Compound  Space group  System  Method  Remark  Result
Pb2Sn2TeSSe2  P4/mmm  +1.5% biaxial strain in the (100) plane, other dimensions held  r2SCAN+rVV10  -  total energy per atom referenced to zero strain 4.642 meV atom⁻¹; average of the two in-plane principal stresses (tension taken as positive) 1.644 GPa
SnAg2Au3  C2/m  (001) in-plane biaxial strain of -1.2%  MACE-MPA-0 (machine-learned potential)  -  total energy per atom referenced to zero strain 2.205 meV atom⁻¹; average of the two in-plane principal stresses (tension taken as positive) -1.575 GPa
HfTiBr5Cl3  P1  +3% biaxial strain in the (001) plane, other dimensions held  PBE+D3(BJ)  -  total energy per atom referenced to zero strain 4.082 meV atom⁻¹; average of the two in-plane principal stresses (tension taken as positive) 0.808 GPa
GeSi5N8  Pm  -0.8% biaxial strain in the (001) plane  DFT-PBEsol  -  total energy per atom referenced to zero strain 1.918 meV atom⁻¹; average of the two in-plane principal stresses (tension taken as positive) -3.535 GPa
Ge3Sn  P-3m1  (0001)-plane biaxial strain: +1.6%, cell clamped out of plane  SevenNet-l3i5 (machine-learned potential)  -  total energy per atom referenced to zero strain 4.769 meV atom⁻¹; average of the two in-plane principal stresses (tension taken as positive) 1.747 GPa
SnGe3Te4  C2/m  -2.4% uniaxial strain along [100]  MACE-MPA-0 (machine-learned potential)  -  total energy per atom referenced to zero strain 2.073 meV atom⁻¹; applied uniaxial stress (σ > 0 for tension) -0.949 GPa
Hf2SSe2Te  Cm  uniaxially strained by +2.4% along [001], zero transverse strain  PBE+D3(BJ)  -  total energy per atom referenced to zero strain 4.214 meV atom⁻¹; applied uniaxial stress (σ > 0 for tension) 2.450 GPa
cubic lanthanum aluminate  Pm-3m  (001) in-plane biaxial strain of -1.5%  PET-MAD-S 1.6 (machine-learned potential)  -  total energy per atom referenced to zero strain 6.030 meV atom⁻¹; average of the two in-plane principal stresses (tension taken as positive) -6.187 GPa
Mg6SeTe5  Cmmm  (001) in-plane biaxial strain of +2.4%  DFT-r2SCAN  -  total energy per atom referenced to zero strain 8.490 meV atom⁻¹; average of the two in-plane principal stresses (tension taken as positive) 2.079 GPa
C14 Laves phase Fe2Ti  P63/mmc  (0001) in-plane biaxial strain of -3%  SevenNet-l3i5 (machine-learned potential)  -  total energy per atom referenced to zero strain 5.836 meV atom⁻¹; average of the two in-plane principal stresses (tension taken as positive) -4.139 GPa
Mg2RbAsSe  I-4m2  (001) in-plane biaxial strain of -0.5%  DFT-PBEsol  -  total energy per atom referenced to zero strain 0.373 meV atom⁻¹; average of the two in-plane principal stresses (tension taken as positive) -0.356 GPa
Nb2AsP  Pc  (001) in-plane biaxial strain of -2.25%  PET-OMat-S (machine-learned potential)  -  total energy per atom referenced to zero strain 17.14 meV atom⁻¹; average of the two in-plane principal stresses (tension taken as positive) -7.326 GPa
LaNiZn2  Cmmm  +3.6% uniaxial strain along [010]  MACE-MPA-0 (machine-learned potential)  -  total energy per atom referenced to zero strain 4.111 meV atom⁻¹; applied uniaxial stress (σ > 0 for tension) 1.783 GPa
w-boron nitride  -  uniaxially strained by -1% along [1-100]  GFN1-xTB (tight binding)  -  total energy per atom referenced to zero strain 1.628 meV atom⁻¹; applied uniaxial stress (σ > 0 for tension) -8.868 GPa
SnGe3Si2N8  Pm  [001]–[010] shear strain: +3%  DFT-PBE  -  total energy per atom referenced to zero strain 1.931 meV atom⁻¹; τ_shear 1.631 GPa
Sn2GeSi  Pmm2  uniaxially strained by -2.25% along [100]  revTPSS  -  total energy per atom referenced to zero strain 5.743 meV atom⁻¹; applied uniaxial stress (σ > 0 for tension) -1.853 GPa
2H-AgCoO2  P63/mmc  +0.75% biaxial strain in the (0001) plane  DFT-r2SCAN  -  total energy per atom referenced to zero strain 1.386 meV atom⁻¹; average of the two in-plane principal stresses (tension taken as positive) 2.674 GPa
SnTiSr2O6  I4/m  uniaxially strained by -1.6% along [100]  DFT-PBEsol  -  total energy per atom referenced to zero strain 2.290 meV atom⁻¹; applied uniaxial stress (σ > 0 for tension) -3.688 GPa
CuGaSSe  Cc  +1.2% biaxial strain in the (100) plane  PET-MAD-S 1.6 (machine-learned potential)  -  total energy per atom referenced to zero strain 2.436 meV atom⁻¹; average of the two in-plane principal stresses (tension taken as positive) 1.618 GPa
BC2N  Pmm2  uniaxially strained by +3% along [010]  DFT (LDA)  -  total energy per atom referenced to zero strain 14.03 meV atom⁻¹; applied uniaxial stress (σ > 0 for tension) 25.23 GPa
MoWO6  Imma  uniaxially strained by +0.5% along [010]  DFT-r2SCAN  -  total energy per atom referenced to zero strain 0.464 meV atom⁻¹; applied uniaxial stress (σ > 0 for tension) 2.334 GPa
Al2PAs  R3m  -1.2% biaxial strain in the (0001) plane  DFT-r2SCAN  -  total energy per atom referenced to zero strain 3.822 meV atom⁻¹; average of the two in-plane principal stresses (tension taken as positive) -2.329 GPa
Ga4AsP3  P-43m  +1.2% uniaxial strain along [110]  PET-MAD-S 1.6 (machine-learned potential)  -  total energy per atom referenced to zero strain 1.104 meV atom⁻¹; applied uniaxial stress (σ > 0 for tension) 1.409 GPa
Ba2H3NO6  P-62m  uniaxially strained by +2% along [0001], zero transverse strain  DFT-r2SCAN  -  total energy per atom referenced to zero strain 0.970 meV atom⁻¹; applied uniaxial stress (σ > 0 for tension) 1.762 GPa
MoW  Cmmm  uniaxially strained by +1.5% along [001], zero transverse strain  DFT-PBEsol  doubtful  total energy per atom referenced to zero strain 4.619 meV atom⁻¹
GaInPAs  R3m  (0001) in-plane biaxial strain of +0.5%  r2SCAN+D3(BJ)  -  total energy per atom referenced to zero strain 0.454 meV atom⁻¹; average of the two in-plane principal stresses (tension taken as positive) 0.733 GPa
Nb3Ta3Ti2C4  P3m1  uniaxially strained by -1.5% along [0001]  DFT-r2SCAN  -  total energy per atom referenced to zero strain 3.949 meV atom⁻¹; applied uniaxial stress (σ > 0 for tension) -6.302 GPa
indium antimonide (InSb)  -  uniaxially strained by +1% along [111], zero transverse strain  r2SCAN+rVV10  -  total energy per atom referenced to zero strain 0.880 meV atom⁻¹; applied uniaxial stress (σ > 0 for tension) 0.792 GPa
RuY3  Pnma  (001) in-plane biaxial strain of -3%  DFT-PBEsol  -  total energy per atom referenced to zero strain 16.39 meV atom⁻¹; average of the two in-plane principal stresses (tension taken as positive) -3.377 GPa
4H-SiC  P63mc  +4.5% biaxial strain in the (0001) plane, other dimensions held  GFN1-xTB (tight binding)  -  total energy per atom referenced to zero strain 67.38 meV atom⁻¹; average of the two in-plane principal stresses (tension taken as positive) 19.26 GPa
PtSnS4  P3m1  (0001) in-plane biaxial strain of -0.8%  PBE+D3(BJ)  -  total energy per atom referenced to zero strain 1.523 meV atom⁻¹; average of the two in-plane principal stresses (tension taken as positive) -1.494 GPa
Ni5Co4Fe2Mn  Pmmm  uniaxially strained by +2.4% along [001]  DFT-PBEsol  doubtful  total energy per atom referenced to zero strain 3.020 meV atom⁻¹